the CH3O adsorbate on Ir(211) with an existing adlayer of 1.6 C5H4Me per nm² (A = 1.82 nm²) was studied in optB88-vdW//rev-vdW-DF2 (remark: the same calculation in rev-vdW-DF2 missed its lab check on clean surfaces), where its reaction energy to form it from the gases CH4, H2O and H2 equals 0.30 eV.
C2H5 on N(CH3)2-precovered Mo(110) (4.5 N(CH3)2/nm²) (A = 1.12 nm²) was studied in r²SCAN+rVV10//rev-vdW-DF2 (remark: the same calculation in rev-vdW-DF2 missed its lab check on clean surfaces; the layer rearranges into a higher form than its reference, and a lower one may exist), where its formation energy relative to CH4(g) and H2(g) equals 1.08 eV and its shift in adsorption energy vs. the clean surface (positive if weaker) equals 0.70 eV.
SiH3 adsorbed on Ru(0001) precovered with 6.9 Cl per nm² (1.02 nm² cell) was studied in rev-vdW-DF2 (remark: this method missed its lab check on clean surfaces), where its formation energy relative to SiH4(g) and H2(g) equals -1.06 eV and its shift in adsorption energy vs. the clean surface (positive if weaker) equals 1.54 eV.
Within RPBE//rev-vdW-DF2, CH3O adsorbed on Rh(111) precovered with 1.9 (MeCp) per nm² (1.57 nm² cell) (remark: the same calculation in rev-vdW-DF2 missed its lab check on clean surfaces) is found to have a reaction energy to form it from the gases CH4, H2O and H2 of 1.85 eV.
an interstitial O defect in the near-interface region of a SiO2/4H-SiC(1-100) stack (0.0 Å into the 4H-SiC from interface 2, bonded to 2 Si at charge +1, bonded to 2 Si at charge -2, Fermi level at the VBM of 4H-SiC, against O2 molecules) was studied in DFT-r2SCAN (remark: one site in one model; its rebonding leaves an atom further out short of a bond; its depth differs with its charge; not checked against measurements), where its formation energy (q = -1) equals 2.16 eV.